Calculated properties

tetragonal TmBi₂O₄Cl in P4/mmm by r²SCAN => Tm RMS displacement per axis at 298 K 0.075 Å, Bi RMS displacement per axis at 298 K 0.073 Å, O RMS displacement per axis at 298 K 0.083 Å, Cl RMS displacement per axis at 298 K 0.128 Å
IrP3O9 in P-1 by r²SCAN => band center of the strongest IR absorption 1171 cm-1, band strength A of the most intense IR absorption 2187 km/mol, sum of IR intensities 10827 km/mol, largest ωLO among the polar modes 1274 cm-1
trigonal RhSeF in P3m1 by r2SCAN+rVV10 => average vibrational frequency of the rhodium atoms 198 cm-1, average vibrational frequency of the selenium atoms 208 cm-1, average vibrational frequency of the fluorine atoms 241 cm-1
tetragonal Ag₂ScInS₄ in I-4 by HSE06 => electronic dielectric constant 5.46, index of refraction 2.34, refractive index anisotropy (Δn) 0.008, reflectivity below the band gap 0.161, electronic polarisability 27.9 Å³ per formula unit
trigonal Ba₂Zn₂O₂TeSe in P3m1 by r²SCAN => Ba RMS displacement per axis at 298 K 0.101 Å, Zn RMS displacement per axis at 298 K 0.114 Å, O RMS displacement per axis at 298 K 0.107 Å, Te RMS displacement per axis at 298 K 0.101 Å, Se RMS displacement per axis at 298 K 0.098 Å
rhombohedral Ba₄Nb₂TeO₁₂ in R3m by r²SCAN => constant-volume specific heat capacity at 298 K 0.360 J g⁻¹ K⁻¹
monoclinic MgZr₄O₉ in C2/m by r²SCAN => F_vib including zero-point energy at 50 K 70 meV per atom, F_vib including zero-point energy at 100 K 69 meV per atom, F_vib including zero-point energy at 200 K 63 meV per atom, F_vib including zero-point energy at 298 K 49 meV per atom, F_vib including zero-point energy at 600 K -29 meV per atom, F_vib including zero-point energy at 1000 K -187 meV per atom
rhombohedral CdPtF₆ in R-3, T = 300 K by r²SCAN => third-order anharmonic force in classically sampled thermal configurations as a percent of the harmonic force 18, four-phonon share of heat-carrying phonon scattering in per cent 20, percentage of κ_lat carried by phonon coherences 10
hexagonal SmMgIn in P-62m by r²SCAN => Sm RMS displacement per axis at 298 K 0.092 Å, Mg RMS displacement per axis at 298 K 0.104 Å, In RMS displacement per axis at 298 K 0.092 Å
BaB2S6 in Cmce, at 300 K by r²SCAN => third-order anharmonic force in classically sampled thermal configurations as a percent of the harmonic force 16, four-phonon share of heat-carrying phonon scattering in per cent 12, percentage of κ_lat carried by phonon coherences 9
monoclinic Ni₃PdSi₄ in P2₁/m by r²SCAN => energy below which phonons contribute half of the electrical resistivity at 77 K 16 meV
hexagonal AlVO₄ (aluminium vanadate) in P6₃mc by r²SCAN (remark: has imaginary modes) => electronic dielectric constant 2.44, index of refraction 1.56, refractive index anisotropy (Δn) 0.004, reflectivity below the band gap 0.048, electronic polarisability 9.74 Å³ per formula unit, largest ωLO among the polar modes 1083 cm-1